r2SCAN ΔSCF on r2SCAN+rVV10 geometries predicts that an O atom (bonded to C, and to Ti of the surface) of intact adsorbed COS on clean C54-TiSi$_2$(001) (θ = 0.64 nm⁻²) (remark: its lab check passed, but had no case like this; the thin slab distorts; the surface is metastable, as it has a lower form; partly dissociated, with a bond stretched by over 18%) has an O 1s binding energy (referenced to the Fermi level, calibrated to one measured line) of 530.85 eV.

HSE06 at r2SCAN's lattice predicts that substitutional F on the O site next to substitutional Si on the Y site in C-type yttrium oxide (charge 0, C1 symmetry, local vibrational mode: the 3rd highest of 3) (remark: its lab check passed, but had no case like this) has a harmonic vibrational frequency of 711 cm⁻¹.

rev-vdW-DF2 predicts that the band of the symmetric N-C stretch of CH3 bonded to N (mixed with the rock of CH3 bonded to N; Si-N stretch of N bonded to two C and Si; one mode per cell) at the reacting site after the step SiMe3(NMe2) → SiMe3* + NMe2* on β-Si$_3$N$_4$(0001) with no adsorbed species (in-plane cell area of 1.5 nm²) (remark: such values missed their lab check in r2SCAN+rVV10; the product may have lower forms) has a harmonic frequency of 988 cm⁻¹.

r²SCAN predicts that an O atom (bonded to 3 In; 3.32 Å from the defect) at an O vacancy (charge +2; the missing O was bonded to 2 In and 1 Ga; nearest metals Ga at 2.1 Å, In at 2.2 Å, In at 2.3 Å, In at 3.2 Å and Zn at 3.3 Å) in amorphous In-Ga-Zn oxide (In:Ga:Zn = 3:1:1) (remark: not checked against measurements; a learned potential made the glass; includes a lasting rearrangement of the glass; without the cell's charged background, about 0.2 eV higher per unit of positive charge; with the core hole its sign may differ) has an O 1s binding energy shift without final-state effects, relative to the O average in the defect-free film of 0.34 eV and an initial-state O 1s core-level binding energy shift relative to the same atom in the defect-free structure of 0.25 eV.

DD-RSH-CAM gives interstitial As in Cu2O (Pn-3m) (remark: this charge state isn't settled) a d$_{min}$(As–Cu), q = +2 of 2.33 angstrom.

r²SCAN gives a Ti atom (bonded to 6 N at 1.72 to 2.54 Å; bonded to the added N; 0.4 Å outside the electrode's outer plane against the amorphous SiO2) at N on O's site (2.1 Å into the amorphous SiO2 from the electrode's outer plane) in a stack of amorphous HfO$_2$/amorphous SiO$_2$ stack sandwiched between TiN(001) electrodes with 1.7 additional oxygen atoms/nm² (remark: one small model of the interface; the stack has a lower, rebuilt form) a ground-state net Bader charge on the titanium atom of 1.98 e.

RPBE ΔSCF on r2SCAN+rVV10 geometries gives a surface N atom (bonded to 2 Ta, and to P of the adsorbate; 0.9 Å above the adsorbate-free surface's top heavy atom) beside reacted PCl3 (split into P (on N and Ta) and 3 × Cl (on Ta)) on distorted, bare (100) slab of cubic TaN (θ = 0.65 nm⁻²) (remark: its lab check passed, but had no case like this; the thin slab distorts; the surface is metastable, as it has a lower form; the slab is probably too thin, so it may be 0.4 eV off; other products may be lower) a N 1s binding energy (referenced to the Fermi level, calibrated to one measured line) of 396.89 eV and a nitrogen 1s core-electron binding energy shift (ΔCEBE) from the same level in the substrate of -1.56 eV.

HSE06 predicts that Au at a substitutional site next to Ga at a substitutional site in silicon-I (charge +1, spin 1/2, about Cs symmetry, nucleus: Si with 4 Si at 2.36 Å, 3.78 Å from the atom with the most spin) (remark: the isotropic part lacks core polarization) has a smallest-magnitude principal value of the ²⁹Si hyperfine tensor of -6.29 MHz, a ²⁹Si principal hyperfine coupling constant (intermediate in magnitude) of -6.48 MHz and a ²⁹Si principal hyperfine coupling constant of largest magnitude of -15.8 MHz.

r2SCAN on r2SCAN+rVV10 geometries gives a surface Mo atom (bonded to O and 10 Mo, and to Cl of the adsorbate; 1.1 Å below the adsorbate-free surface's top heavy atom; one of 2 alike) beside the adsorbed product of the step MoO2Cl2 → MoO2Cl* + Cl* on 0.5 ML O(3-fold hollow)/Mo(110)-(2×1) (θ = 0.89 nm⁻²) (remark: the product may have lower forms) a net Bader charge of the molybdenum atom in the ground state of 0.47 e, a Bader charge on Mo in the core-hole state, including the charge of the hole of 0.03 e and a spread of initial-state Mo 3d5/2 binding-energy shifts over like sites (maximum minus minimum) of 0.11 eV.

HSE06 gives substitutional Cd on the Ti site in tetragonal lead titanate (P4mm) a d$_{min}$(Cd–O), q = 0 of 2.14 angstrom, a distance of the Cd atom from the lattice site, charge 0 of 0.15 angstrom, a d$_{min}$(Cd–O), q = -2 of 2.12 angstrom and a distance of the Cd atom from the lattice site, charge -2 of 0.19 angstrom.

r²SCAN gives Cd-doped wurtzite ZnO with Cd on 8.33% of cation sites ((0001) thin film, in-plane biaxial strain +1%, one Zn$_{44}$Cd$_4$O$_{48}$ quasirandom supercell, homogeneous ferroelectric switching along the path through the planar h-BN-like configuration) (remark: not checked against measurements) a polarization switching barrier of 194.1 meV per formula unit, an E$_{reversed}$ − E$_{initial}$ (dopants fixed in place) of 0.0 meV per formula unit and a P$_s$ along c (ΔP/2) of 78.4 μC/cm².

r2SCAN+rVV10//rev-vdW-DF2 gives the reaction Al(CH3CH(CH2)CH3)2F* → Al(CH3CH(CH2)CH3)2* + F* on Al-terminated NiAl(100) (remark: this method puts whole depositions too far uphill) a ΔE of reaction with adsorbates at infinite separation of 0.06 eV.

RPBE//rev-vdW-DF2 predicts that the reaction HCOOH* → COOH* + H* on Ru(10-15) precovered with 8.9 CO per nm² (1.35 nm² cell) (remark: the layer rearranges into a higher form than its reference, and a lower one may exist; the barrier may be too high, as the path starts above the reactants' lowest state; the search may have missed a lower arrangement of the layer) has a reverse barrier height, E$_b$,rev, from products at infinite separation on the surface of 0.72 eV.

r²SCAN predicts that an O vacancy next to a H interstitial defect in bromellite (beryllium oxide) (charge +1, atom: Be with 3 O at 1.58 Å, 1.9 Å from the defect) (remark: the H fills the vacancy) has a net Bader charge on Be in the ground state of 1.71 e and a Bader charge difference Δq of Be (defective minus pristine crystal) of -0.01 e.

r²SCAN gives substitutional F on the O site next to substitutional N on the O site in cubic scandium oxide (charge state 0) a mean Bader charge per atom for 2 Sc atoms lying 3.1 Å from the defect center of 2.04 e, a Sc Bader charge (one atom, 3.2 Å from the defect center) of 2.03 e, an O Bader charge (one atom, 3.2 Å from the defect center) of -1.37 e, an O Bader charge (one atom, 3.4 Å from the defect center) of -1.37 e, an O Bader charge (one atom, 3.9 Å from the defect center) of -1.38 e and an O Bader charge (one atom, 4.2 Å from the defect center) of -1.38 e.

DD-RSH-CAM predicts that Pd on Sn's site in Zn2SnO4 (P4122) has a PL band width W(300 K) for electron capture by the +1 state of 0.66 eV.